DFT results

Zn3AsCl2Br in Pm was studied in GGA-PBEsol, where its crystallographic density D_x equals 3.822 g cm⁻³, its average nearest-neighbor distance ⟨d_NN⟩ equals 2.363 angstrom, its unit-cell parameter a equals 6.502 angstrom, its lattice parameter b equals 4.052 angstrom, its unit cell dimension c equals 6.963 angstrom and its β (conventional cell) equals 92.24 deg.
Within GGA-PBEsol, Ni2Cu5 in R-3m is found to have a crystallographic density D_x of 9.352 g cm⁻³, an average nearest-neighbor distance ⟨d_NN⟩ of 2.476 angstrom, a unit-cell parameter a of 2.495 angstrom, a unit cell dimension c of 42.98 angstrom and an average nearest-neighbor distance at the 12-coordinate Ni site of 2.479 angstrom.
hexagonal Se2Te4W3 in P-6m2 was studied in r²SCAN+rVV10, where its crystallographic density D_x equals 9.122 g cm⁻³, its average nearest-neighbor distance ⟨d_NN⟩ equals 2.660 angstrom, its unit-cell parameter a equals 3.451 angstrom, its unit cell dimension c equals 21.53 angstrom and its average nearest-neighbor distance at the 6-coordinate W site equals 2.661 angstrom.
monoclinic Au2CuSn4 in C2/m was studied in r²SCAN, where its crystallographic density D_x equals 9.818 g cm⁻³, its average nearest-neighbor distance ⟨d_NN⟩ equals 2.700 angstrom, its unit-cell parameter a equals 12.78 angstrom, its lattice parameter b equals 4.191 angstrom, its unit cell dimension c equals 7.066 angstrom and its β (conventional cell) equals 123.5 deg.
monoclinic Nb2Si3Zr2 in C2/m was studied in r²SCAN, where its crystallographic density D_x equals 5.955 g cm⁻³, its average nearest-neighbor distance ⟨d_NN⟩ equals 2.509 angstrom, its unit-cell parameter a equals 13.37 angstrom, its lattice parameter b equals 3.705 angstrom, its unit cell dimension c equals 5.206 angstrom and its β (conventional cell) equals 101.9 deg.
hexagonal CeFO in P63/mmc was studied in GGA-PBEsol, where its crystallographic density D_x equals 7.448 g cm⁻³, its average nearest-neighbor distance ⟨d_NN⟩ equals 2.409 angstrom, its unit-cell parameter a equals 3.923 angstrom, its unit cell dimension c equals 5.860 angstrom and its average nearest-neighbor distance at the 12-coordinate O site equals 2.697 angstrom.
Within r²SCAN+D3(BJ), C18H10F2N2S4 in P-1 is found to have a crystallographic density D_x of 1.745 g cm⁻³, an average nearest-neighbor distance ⟨d_NN⟩ of 1.243 angstrom, a unit-cell parameter a of 4.264 angstrom, a lattice parameter b of 7.734 angstrom, a unit cell dimension c of 12.61 angstrom and a mean distance between the S site and its first-shell neighbors of 1.736 angstrom.
Within r²SCAN, tetragonal CdLi2S4Sn in I-42m is found to have a crystallographic density D_x of 3.419 g cm⁻³, an average nearest-neighbor distance ⟨d_NN⟩ of 2.429 angstrom, a unit-cell parameter a of 5.666 angstrom, a unit cell dimension c of 11.29 angstrom and an average nearest-neighbor distance at the 4-coordinate Li site of 2.422 angstrom.
tetragonal Ga2MnPdRh2Ti2 in P-4m2 was studied in r²SCAN, where its crystallographic density D_x equals 9.078 g cm⁻³, its average nearest-neighbor distance ⟨d_NN⟩ equals 2.589 angstrom, its unit-cell parameter a equals 4.210 angstrom, its unit cell dimension c equals 6.215 angstrom and its average nearest-neighbor distance at the 14-coordinate Pd site equals 2.817 angstrom.
Within HSE06, tetragonal AuScTe2 in I-42d is found to have a crystallographic density D_x of 6.223 g cm⁻³, an average nearest-neighbor distance ⟨d_NN⟩ of 2.774 angstrom, a unit-cell parameter a of 6.357 angstrom, a unit cell dimension c of 13.13 angstrom and an average nearest-neighbor distance at the 4-coordinate Au site of 2.765 angstrom.
Within r²SCAN, orthorhombic Ge5In7 in Pmm2 is found to have a crystallographic density D_x of 6.913 g cm⁻³, an average nearest-neighbor distance ⟨d_NN⟩ of 2.996 angstrom, a unit-cell parameter a of 3.189 angstrom, a lattice parameter b of 10.35 angstrom, a unit cell dimension c of 8.495 angstrom and an average nearest-neighbor distance at the 12-coordinate Ge site of 3.172 angstrom.
Within r²SCAN, Ba2CdN2 in I4/mmm is found to have a crystallographic density D_x of 5.717 g cm⁻³, an average nearest-neighbor distance ⟨d_NN⟩ of 2.278 angstrom, a unit-cell parameter a of 4.181 angstrom, a unit cell dimension c of 13.79 angstrom and an average nearest-neighbor distance at the 2-coordinate Cd site of 2.057 angstrom.
cubic In3Np in Pm-3m was studied in GGA-PBEsol, where its crystallographic density D_x equals 10.22 g cm⁻³, its average nearest-neighbor distance ⟨d_NN⟩ equals 3.221 angstrom, its unit-cell parameter a equals 4.555 angstrom and its average nearest-neighbor distance at the 12-coordinate In site equals 3.221 angstrom.
Within r²SCAN, tetragonal Cu3FeTi4 in P4/mmm (remark: doubtful) is found to have a crystallographic density D_x of 6.430 g cm⁻³, an average nearest-neighbor distance ⟨d_NN⟩ of 2.623 angstrom, a unit-cell parameter a of 3.040 angstrom, a unit cell dimension c of 12.24 angstrom and an average nearest-neighbor distance at the 12-coordinate Cu site of 2.781 angstrom.
Within r²SCAN+rVV10, rhombohedral Ge4S3SnTe2 in R3m is found to have a crystallographic density D_x of 5.285 g cm⁻³, an average nearest-neighbor distance ⟨d_NN⟩ of 2.683 angstrom, a unit-cell parameter a of 3.989 angstrom, a unit cell dimension c of 52.02 angstrom and an average nearest-neighbor distance at the 6-coordinate Ge site of 2.868 angstrom.
Within HSE06+D3, triclinic C10H7P3 in P-1 is found to have a crystallographic density D_x of 1.405 g cm⁻³, an average nearest-neighbor distance ⟨d_NN⟩ of 1.269 angstrom, a unit-cell parameter a of 7.145 angstrom, a lattice parameter b of 7.432 angstrom, a unit cell dimension c of 10.67 angstrom and a mean distance between the P site and its first-shell neighbors of 1.567 angstrom.
D1a Ni4W was studied in r²SCAN, where its crystallographic density D_x equals 12.24 g cm⁻³, its average nearest-neighbor distance ⟨d_NN⟩ equals 2.509 angstrom, its unit-cell parameter a equals 5.684 angstrom, its unit cell dimension c equals 3.515 angstrom and its average nearest-neighbor distance at the 12-coordinate Ni site equals 2.523 angstrom. When it is measured, a = 5.73, c = 3.533 Å (β, D1a MoNi4-type).
Y2Au2ZnHg2 in P-1 was studied in GGA-PBEsol, where its crystallographic density D_x equals 11.75 g cm⁻³ and its average nearest-neighbor distance ⟨d_NN⟩ equals 2.809 angstrom.
Within r²SCAN, rhombohedral As2CaFeO6 in R3 is found to have a crystallographic density D_x of 3.940 g cm⁻³, an average nearest-neighbor distance ⟨d_NN⟩ of 1.852 angstrom, a unit-cell parameter a of 5.595 angstrom, a unit cell dimension c of 15.94 angstrom and an average nearest-neighbor distance at the 6-coordinate As site of 2.283 angstrom.
Within GGA-PBEsol, orthorhombic Ge3PdRu5 in Amm2 is found to have a crystallographic density D_x of 10.74 g cm⁻³, an average nearest-neighbor distance ⟨d_NN⟩ of 2.427 angstrom, a unit-cell parameter a of 3.801 angstrom, a lattice parameter b of 11.05 angstrom, a unit cell dimension c of 6.105 angstrom and a mean distance between the Ru site and its first-shell neighbors of 2.656 angstrom.
Within HSE06, orthorhombic Ag3HfNaS4 in Ima2 is found to have a crystallographic density D_x of 4.780 g cm⁻³, an average nearest-neighbor distance ⟨d_NN⟩ of 2.509 angstrom, a unit-cell parameter a of 7.978 angstrom, a lattice parameter b of 9.873 angstrom and a unit cell dimension c of 11.53 angstrom.
Within GGA-PBEsol, tetragonal CCa4Mn4N3P4 in I4mm is found to have a crystallographic density D_x of 4.254 g cm⁻³, an average nearest-neighbor distance ⟨d_NN⟩ of 1.986 angstrom, a unit-cell parameter a of 5.099 angstrom, a unit cell dimension c of 16.75 angstrom and an average nearest-neighbor distance at the 4-coordinate Mn site of 2.246 angstrom.
orthorhombic Mo3S8V in Pmm2 was studied in r²SCAN+rVV10, where its crystallographic density D_x equals 4.629 g cm⁻³, its average nearest-neighbor distance ⟨d_NN⟩ equals 2.379 angstrom, its unit-cell parameter a equals 3.174 angstrom, its lattice parameter b equals 12.22 angstrom, its unit cell dimension c equals 5.507 angstrom and its average nearest-neighbor distance at the 3-coordinate S site equals 2.387 angstrom.
SnReTe4 in C2/m was studied in r²SCAN+rVV10, where its crystallographic density D_x equals 7.868 g cm⁻³, its average nearest-neighbor distance ⟨d_NN⟩ equals 2.745 angstrom, its unit-cell parameter a equals 13.65 angstrom, its lattice parameter b equals 3.981 angstrom, its unit cell dimension c equals 7.355 angstrom and its β (conventional cell) equals 120.5 deg.
Within r²SCAN, orthorhombic AgAl in Cmmm is found to have a crystallographic density D_x of 5.824 g cm⁻³, an average nearest-neighbor distance ⟨d_NN⟩ of 2.717 angstrom, a unit-cell parameter a of 5.511 angstrom, a lattice parameter b of 9.543 angstrom, a unit cell dimension c of 4.387 angstrom and an average nearest-neighbor distance at the 6-coordinate Al site of 2.725 angstrom.
triclinic Mg3N4PbSr in P1 (P1-ordered, unlike-pair fraction 46%) was studied in HSE06, where its crystallographic density D_x equals 5.359 g cm⁻³, its average nearest-neighbor distance ⟨d_NN⟩ equals 2.149 angstrom, its unit-cell parameter a equals 6.271 angstrom, its lattice parameter b equals 6.477 angstrom and its unit cell dimension c equals 6.977 angstrom.
Within r²SCAN, cubic PdTa7 in Pm-3 is found to have a crystallographic density D_x of 15.96 g cm⁻³, an average nearest-neighbor distance ⟨d_NN⟩ of 2.690 angstrom, a unit-cell parameter a of 5.228 angstrom and an average nearest-neighbor distance at the 12-coordinate Pd site of 2.923 angstrom.
Within r²SCAN, rhombohedral Cd3MgS2Se2 in R3m is found to have a crystallographic density D_x of 5.762 g cm⁻³, an average nearest-neighbor distance ⟨d_NN⟩ of 2.737 angstrom, a unit-cell parameter a of 3.901 angstrom, a unit cell dimension c of 38.28 angstrom and an average nearest-neighbor distance at the 6-coordinate Cd site of 2.781 angstrom.
Within r²SCAN, monoclinic CdCsP2Sb in C2/m is found to have a crystallographic density D_x of 4.618 g cm⁻³, an average nearest-neighbor distance ⟨d_NN⟩ of 2.732 angstrom, a unit-cell parameter a of 15.05 angstrom, a lattice parameter b of 4.088 angstrom, a unit cell dimension c of 10.93 angstrom and a β (conventional cell) of 113.5 deg.
Within HSE06, Rb2GeSb2 in Ibam is found to have a crystallographic density D_x of 3.964 g cm⁻³, an average nearest-neighbor distance ⟨d_NN⟩ of 3.092 angstrom, a unit-cell parameter a of 7.695 angstrom, a lattice parameter b of 14.75 angstrom, a unit cell dimension c of 7.193 angstrom and an average nearest-neighbor distance at the 4-coordinate Ge site of 2.672 angstrom.
Within HSE06, monoclinic ordered Zn0.375Hg0.625S in Pm is found to have a crystallographic density D_x of 6.404 g cm⁻³, an average nearest-neighbor distance ⟨d_NN⟩ of 2.435 angstrom, a unit-cell parameter a of 7.049 angstrom, a lattice parameter b of 4.034 angstrom, a unit cell dimension c of 13.49 angstrom and a β (conventional cell) of 100.4 deg.
Within GGA-PBEsol, RuBi2AlO6 in R-3 is found to have a crystallographic density D_x of 9.288 g cm⁻³, an average nearest-neighbor distance ⟨d_NN⟩ of 2.021 angstrom, a unit-cell parameter a of 5.590 angstrom, a unit cell dimension c of 12.73 angstrom and an average nearest-neighbor distance at the 6-coordinate Ru site of 2.050 angstrom.